First-principles data

According to optB88-vdW//rev-vdW-DF2, WOCl4 adsorbed on Si-terminated tetragonal WSi2(112) precovered with 14.5 Si per nm² (1.24 nm² cell) (remark: the same calculation in rev-vdW-DF2 missed its lab check on clean surfaces; the surface itself rearranges; the layer rearranges into a lower form than its reference; the search may have missed a lower arrangement of the layer) has a ΔE_ads (negative for stable adsorption) of -1.93 eV.
At the r2SCAN level, Ar-doped Σ9 (114)[1-10] symmetric tilt grain boundary in bcc Mo (Mo substitutional site, 1.3 Å off the boundary plane, 1 solute/0.84 nm²) (remark: this method missed its lab check) shows an E_seg relative to a substitutional site in bulk Mo (negative if bound) of -1.52 eV.
According to HISS, Ga(Si)-Zn(Si) in Si-I (total magnetic moment 1 μB for q = 0 and 0 μB for q = -1) (remark: such values missed their lab check) has an E_rel (q = 0, from the q = -1 geometry) of 0.11 eV, a dimensionless Huang–Rhys coupling constant S for the defect relaxing in charge state 0 from its charge -1 geometry of 4.6, an effective phonon energy ħΩ in charge state 0, along the 0/-1 configuration coordinate of 24 meV, an E_rel (q = -1, from the q = 0 geometry) of 0.17 eV, a dimensionless Huang–Rhys coupling constant S for the defect relaxing in charge state -1 from its charge 0 geometry of 5.6 and an effective phonon energy ħΩ in charge state -1, along the 0/-1 configuration coordinate of 30 meV.
According to r2SCAN, an O atom (bonded to 3 In and 1 Zn; 3.03 Å from the defect) at an O vacancy with one H 2.2 Å away (charge -1; as H on metal; the missing O was bonded to 2 In and 2 Ga; the metals nearest to the vacant site are In at 1.5 Å, Zn at 1.7 Å, In at 2.3 Å, Ga at 2.8 Å and Ga at 3.7 Å) in amorphous 4:2:3 indium-gallium-zinc oxide (remark: such values missed their lab check; a learned potential made the glass; metals trap two of the electrons, and in HSE06 such forms are almost never as stable as charge +1; the sign means little, as η is near 1) has a ¹⁷O quadrupolar coupling constant C_Q of -1.77 MHz and an asymmetry ηQ of the quadrupole coupling tensor of 0.93.
At the r2SCAN level, Ca(Y) in yttrium aluminum garnet (Al5Y3O12) shows a d_min(Ca–O), q = 0 of 2.30 Å and an off-center displacement of Ca (charge state 0) of 0.08 Å.
At the HSE06 level, F(N)-Mn(Ga) in hexagonal GaN (total magnetic moment 4 μB for q = +2 and 5 μB for q = +1) (remark: such values missed their lab check) shows a PL band width W(0 K) for electron capture by the +2 state of 0.48 eV.
At the PBE0-D3(BJ)//ωB97X-D3(BJ) level, the reactant complex of the gas-phase abstraction SiH(N(CH3)2)3 + Br → SiH(N(CH2)(CH3))(N(CH3)2)2 + HBr (spin-1/2 state) (remark: not checked against measurements) shows a H(298 K) − ΣH(free reactants, 298 K) of -66.3 kJ/mol.
At the ωB97M-V//ωB97X-D3(BJ) level, the gas-phase protolysis TiHCpCl2 + H2 → TiH2CpCl + HCl (remark: this method missed its lab check on activation energies; the saddle lies below the separated products) shows a H(TS) − H(separated reactants) at 298 K on the singlet (S = 0) surface of 161.9 kJ/mol.
At the HSE06-D3(BJ)//r2SCAN+rVV10 level, the etch step *HfF4 + HCl(g) → *HfF4-Cl + H (on 1 O), where Cl is shared with Hf (HCl splitting its H-Cl bond) on amorphous HfO2 with 6.7 F per nm² (at a site where one Hf atom starts bonded to O at 1.96, O at 2.03, O at 2.03, F at 2.16, F at 2.18, F at 2.25, F at 2.43 Å, 1.19 nm² cell) (remark: not checked against measurements; a barrierless path may exist; a higher saddle may lie on the way; one patch of a glass that a learned potential made; one site of one small amorphous model; the saddle covers only a later part of the step; the saddle may be that of another motion; the surface is metastable, as it has a lower form) shows an ETS − EIS of 0.38 eV and a TS energy relative to separated reactants of -0.73 eV.
At the r2SCAN level, an H atom (neighbours Ga at 1.67 Å (which has 3 O), Ga at 1.79 Å (3 O); nearest O at 2.68 and 2.70 Å) at an O vacancy holding one H (charge 0; as H on metal; the missing O was bonded to 2 Ga and 1 Zn; nearest metals Ga at 1.9 Å, Ga at 2.0 Å, Zn at 3.4 Å, Ga at 3.7 Å and Ga at 3.7 Å) in amorphous gallium-zinc oxide (1:1 Ga:Zn) (remark: not checked against measurements; a learned potential made the glass; this form is never the stable one in HSE06) shows an isotropic hyperfine constant A_iso of ¹H of 4.4 MHz, a principal hyperfine parameter Aii of ¹H (smallest in magnitude) of 3.1 MHz, an intermediate-magnitude principal value of the ¹H hyperfine tensor of 3.1 MHz and a ¹H hyperfine interaction along the principal axis of strongest coupling of 6.8 MHz.
According to HISS, a Si dangling bond (backed by three O) with added Br near the interface of SiO2 on Si0.75Ge0.25(001) strained to Si (3.6 angstroms inside the SiO2 (amorphous) from interface 2) (remark: one site in one model; shallow levels aren't counted; a lower structure may be missing) has a thermodynamically stable charge state for all Fermi levels in the Si0.75Ge0.25 gap of 0.00 e.
At the TASK level, a near-interface Ga vacancy, SiO2 on the polar faces of GaN (GaN side of interface 1, the Ga-face (0001) of GaN facing SiO2, 6.0 Å in, 4 N neighbours) (remark: one site in one model; the same calculation in HSE06 missed its lab check) shows an E(0/-1) − EV, with EV of GaN of 0.90 eV.
At the PBEsol level, rock salt GaN with P on 2.08% of the anion sites (unstrained Ga48PN47 supercell) (remark: the same calculation in r2SCAN+rVV10 missed its lab check) shows a total energy relative to the wurtzite structure of 876.3 meV per formula unit.
At the B3LYP-D4/C-PCM level, the initial TS of Ga–P bond oxidation in Ga(OH)2(H2O)–PH2 (GaP cluster model) by H2O2 in aqueous solution (no further explicit waters, etchant at 1 mol/L, multistep oxidation; at this point: Ga-O forms, Ga-O breaks and H transfer) shows a Ga(central)–P(leaving) bond length of 2.322 Å, an imag. freq. (abs. value) of 700 1/cm, a Ga-O distance (forming bond) of 2.293 Å and an angle between the incoming and leaving groups at the reaction center of 97 °.
According to ωB97M-V with measured sublimation enthalpies, the reaction W((CH3)3CN)2(N(CH3)2)2(g) + CH3CH2OH(g) → W(s) + 2 CH3NCH2(g) + CH3CHO(g) + 2 CH3CN(g) + 4 CH4(g) (remark: this method missed its lab check) has a ΔrH(298 K) of 2.30 eV.
At the BEEF-vdW on rev-vdW-DF2 geometries level, an ordered monolayer of the carboxylic acid C11H5F17O2 (R-COOH → RCOO* + ½ H2, R = 1H,1H,2H,2H-perfluorodecyl) on pristine Ta-terminated θ-TaN (0001) surface (remark: not checked against measurements; the uncoated surface has a lower, rebuilt form; a small difference, which magnifies errors; at one density or more, a carboxylate has bent over, and binds through its carbon too) shows a differential reaction energy per molecule from 2.69 to 3.36 molecules/nm² (negative = favorable) of -4.1 eV and a differential reaction energy per molecule from 3.36 to 3.84 molecules/nm² (negative = favorable) of -0.4 eV.
According to ωB97M-V/SMD//B3LYP-D4, the aqueous cleavage of the Ge-O bond of Ge(OH)3-OGe(OH)3 (a cluster model of GeO2) by HF (1 further explicit water, etchant at 1 mol/L, associative path) (remark: this method missed its lab check) has a fourth transition-state free energy with respect to infinitely separated reactants (germanium–oxygen bond cleavage, 25 °C) of 15.5 kJ/mol and a ΔG of the product complex vs. separated reactants (25 °C) of 7.5 kJ/mol.
At the RPBE//rev-vdW-DF2 level, HCOOH* → HCOO* + H* on Ru(0001) at an hfac precoverage of 1.3 nm⁻² (1.59 nm² cell, hfac: hexafluoroacetylacetonate) shows a reverse reaction barrier with respect to separately adsorbed products of 1.21 eV.
According to RPBE on rescaled r2SCAN geometries, an additional F atom in a-Ru72B28 (in one cell, at the highest saddle of the easiest endless path, with nearby atoms Ru 2.06, Ru 2.08, Ru 2.08, Ru 2.14, Ru 2.60 Å away, without zero-point energy) (remark: not checked against measurements; for H in metallic glasses such barriers are mostly above the measured ones; a learned potential made the glass) has a permeation activation energy EP per atom with respect to F2 gas of 1.96 eV.
At the r2SCAN level, interstitial H next to a vacancy of Cu in Cu [Fm-3m] shows a relaxation volume V_rel calculated with a supercell of 216 lattice sites of -1.6 Å³, a separation between the defect atom and its nearest Cu neighbour of 1.80 Å, a distance from the H defect atom to the center of the vacant site of 1.70 Å and a Bader charge of the H defect atom of -0.26 e.
At the harmonic transition-state theory on RPBE//rev-vdW-DF2 level, the reaction Ir(EtCp)(chd)* + O* → Ir(cyclo[CH2CHCHCHCHCH])(EtCp)* + OH* on Ir(100) (chd: 1,3-cyclohexadiene) (remark: an adsorbate's ring lies on the surface, and has nearly left its metal; a lower path, on which other bonds change too, may exist) shows a log10(k_rev/s⁻¹) at 300 °C, per site at unit coverages of -20.5.
According to HSE06 on r2SCAN geometries, an O vacancy holding one H (charge 0; as H on metal; the missing O was bonded to 1 In and 2 Ga; nearest metals Ga at 1.7 Å, In at 2.1 Å, Ga at 2.4 Å, In at 3.0 Å and Ga at 3.6 Å) in amorphous indium-gallium oxide (1:2 In:Ga) (remark: not checked against measurements; a learned potential made the glass; it may ionize in a larger cell; this form is never the stable one in HSE06) has a standard deviation of the full EPR spectrum due to In, Ga and H hyperfine splittings of 636.8 mT, a root-mean-square width of the entire electron spin resonance spectrum arising from indium, gallium and hydrogen hyperfine interactions (neglecting the nucleus that broadens it most) of 72.3 mT and a spin participation ratio (as a fraction of a cell of about 180 atoms) of 0.027.
At the r2SCAN+rVV10 level, (B, La)-codoped w-AlN with B on 8.33% and La on 8.33% of cation sites (stress-free, one Al40B4La4N48 SQS, most favourable unconstrained ferroelectric reversal path identified in a cell of 48 f.u.) shows a volume per cation site at the transition state of 21.88 Å³, a c/a ratio at the saddle point of 1.592 and a theoretical electronic band gap (at the transition state) of 2.75 eV.
According to r2SCAN+rVV10 on rescaled rev-vdW-DF2 geometries, S in-diffusion at Si-terminated TaSi2(10-12) (S areal density 1.0 nm⁻², initial state: most stable surface site, final state: most stable subsurface site no deeper than 2.15 Å) (remark: not checked against measurements; a lower route may have been missed) has an overall ΔE‡ (no ZPE correction) of 6.43 eV.
At the PBEsol ΔSCF on r2SCAN+rVV10 geometries level, an O atom (in C10H24N3O3W; bonded to H and O; accepting 2 H bonds from O, donating an H bond to O) of the adsorbed product of the step O-W(NtBu)2(NMe2)* + O3 → O-W(NtBu)2(NMeCH2-OOOH)* (earlier: W(NtBu)2(NMe2)2 binds at O-H and loses NMe2 as HNMe2) on hydroxylated α-cristobalite SiO2(101) (single silanols, 4.9 OH/nm²) (coverage = 0.61/nm2) (remark: not checked against measurements; the product may have lower forms; less sure, as electrons probably drifted into a level that the hole pulls down) shows a BE(O 1s) − BE(O 1s, O bonded to O in O3 gas) of -2.54 eV.
At the RPBE level, interstitial O at the Si-terminated CoSi2(111)/N-terminated WC-type TaN(0001) coincidence interface (A = 0.86 nm² per solute, coincidence lattice of 7:12 surface meshes, azimuthal rotation 10.9°, TaN strained by -2.2% and -2.2%) (remark: the same calculation in r2SCAN missed its lab check; an idealized interface, with no sites tried inside the TaN; a lower structure may exist; the clean interface may be only metastable; the fracture surfaces are metastable; a lower, rearranged form isn't counted; the conductor would break within itself first) shows a Rice-Wang strengthening energy per solute atom (positive = strengthening, negative = embrittling), solute remaining on the TaN surface of -0.97 eV.
According to HSE06, Ir(Zn) in ordered Mg0.125Zn0.875Se [No. 216] (ordered alloy, Wyckoff position 4b, coordinated by 4 Se at an average distance of 2.47 Å) has a d_min(Ir–Se), q = +2 of 2.38 Å, an off-center displacement of Ir (charge state +2) of 0.05 Å, a d_min(Ir–Se), q = +1 of 2.40 Å, an off-center displacement of Ir (charge state +1) of 0.05 Å, a d_min(Ir–Se), q = 0 of 2.49 Å and an off-center displacement of Ir (charge state 0) of 0.01 Å.
According to optB86b-vdW on r2SCAN geometries, Ga impurity in AlSc [No. 221] (chemical-potential range limited by precipitation of the pure elements or by vacancies forming spontaneously, without other compounds as competing phases) (remark: the same calculation in r2SCAN missed its lab check; this route is in doubt) has an activation energy for Sc-vacancy-mediated diffusion at equilibrium under Sc-rich conditions, referenced to the most stable site of 4.35 eV, an activation energy for Al-vacancy-mediated diffusion at equilibrium under Sc-rich conditions, referenced to the most stable site of 2.91 eV, an activation energy for Sc-vacancy-mediated diffusion at equilibrium under Al-rich conditions, referenced to the most stable site of 1.50 eV and an activation energy for Al-vacancy-mediated diffusion at equilibrium under Al-rich conditions, referenced to the most stable site of 3.86 eV.
According to rev-vdW-DF2//r2SCAN+rVV10, the reaction PH2* → PH* + H* (decomposition of an adsorbed fragment; the group's H moves to a surface Si atom that is two bonds from its site) at the two atoms of one dimer (Si-PH2 and Si-H) on otherwise clean Si(001)-2×1, with one C atom in the nearest like top site that isn't bonded to the site (2.36 nm² cell) (remark: r2SCAN+rVV10 missed its lab check on barriers; a bare dimer is flat rather than buckled in some state) has a ΔE‡ of 1.01 eV.
At the harmonic transition-state theory on optB88-vdW//rev-vdW-DF2 level, the reaction CC(O)CHC(CF)O* → CC(O)CHC(C)O* + F* on Al/Cu-terminated η2-CuAl(001) (axes b < c < a) (remark: the same calculation in rev-vdW-DF2 missed its lab check on barriers; the surface itself rearranges) shows a log10(kf/s⁻¹) at 200 °C of 12.8, a log10(kf/s⁻¹) at 300 °C of 12.9, a log10(kf/s⁻¹) at 400 °C of 13.0 and a log10(k_rev/s⁻¹) at 300 °C, per site at unit coverages of -6.6.
At the PBEsol level, polar orthorhombic HfO2 with Ti substituting for 12.5% of the cations (ε = 0% (biaxial), (111) film, Hf28Ti4O64 SQS supercell, uniform P reversal, oxygen moving across the cation planes via a Pbcm structure) (remark: the same calculation in r2SCAN+rVV10 missed its lab check; real films switch at far lower fields) shows a forward-switching intrinsic Ec, from the steepest gradient of the energy–polarization path of 16.0 MV/cm and a theoretical intrinsic coercivity from the steepest slope of the polarization-reversal path, backward of 16.3 MV/cm.
At the HSE06 level, Ag(Ga) in β-Ga2O3 (charge 0, spin 1, on the Ga site with 6 O at a mean 2.00 Å, about Cs symmetry, nucleus: Ga with 6 O at 1.93 to 2.09 Å, 3.13 Å from the atom with the most spin, mean of 2 alike) (remark: the isotropic part lacks core polarization) shows a smallest-magnitude principal value of the ⁶⁹Ga hyperfine tensor of -15.0 MHz, a gallium-69 hyperfine parameter along the principal axis of second-strongest coupling of -15.4 MHz and a principal value of A(⁶⁹Ga) with the greatest magnitude of -15.7 MHz.